Crystal; Space group; System; Theory; Result; observed
Pb₆Se₅Te; P3̄m1; -; r2SCAN; "length of lattice vector a 4.411 Å; lattice constant c 21.61 Å; calculated density 8.051 g cm⁻³; avg. NN distance rNN 3.107 Å"; -
Sn₄Ge₇C₅; Pm; -; r2SCAN; "length of lattice vector a 5.410 Å; lattice constant b 3.197 Å; lattice constant c 17.26 Å; calculated density 5.810 g cm⁻³; avg. NN distance rNN 2.056 Å; β (conventional cell) 92.60 degrees"; -
strontium peroxide (SrO₂); C2/c; -; HSE06; "length of lattice vector a 7.156 Å; lattice constant b 3.876 Å; lattice constant c 7.440 Å; calculated density 4.345 g cm⁻³; avg. NN distance rNN 1.835 Å; β (conventional cell) 117.6 degrees"; SrO2 (tetragonal, I4/mmm): density = 4.78 g/cm³ (298 K)
Ti₄ZnRh; P4/nmm; -1.5% uniaxial strain along [110]; r2SCAN; "length of lattice vector a 3.029 Å; lattice constant c 20.43 Å; calculated density 6.374 g cm⁻³; avg. NN distance rNN 2.695 Å; minimum first-shell coordination distance d_min of Ti 2.657 Å; largest Ti–ligand distance in the first coordination shell 3.543 Å"; -
Hg₃WN₄; I4̄2m; -2% uniaxial strain along [001]; r2SCAN; "length of lattice vector a 5.135 Å; lattice constant c 9.782 Å; calculated density 10.84 g cm⁻³; avg. NN distance rNN 2.042 Å; minimum first-shell coordination distance d_min of N 1.881 Å; average transverse strain 0.816 %"; -
FeSbO4; I41/a; at 6 GPa; r2SCAN; "length of lattice vector a 4.848 Å; lattice constant c 10.50 Å; calculated density 6.499 g cm⁻³; avg. NN distance rNN 1.921 Å; mean bond length between the Sb site and its 8 nearest neighbours 2.162 Å"; FeSbO4 (rutile, P42/mnm) at ambient pressure: density = 6 g/cm³ (powder)
MnGaGe; P4/nmm; -; PBEsol; "length of lattice vector a 3.892 Å; lattice constant c 5.764 Å; calculated density 7.506 g cm⁻³; avg. NN distance rNN 2.496 Å; minimum first-shell coordination distance d_min of Mn 2.509 Å; largest Mn–ligand distance in the first coordination shell 2.752 Å"; a = 3.963, c = 5.895 Å (Cu2Sb type)
LaPdCuZn; R3m; -; r2SCAN; "length of lattice vector a 4.359 Å; lattice constant c 14.62 Å; calculated density 7.752 g cm⁻³; avg. NN distance rNN 2.667 Å"; -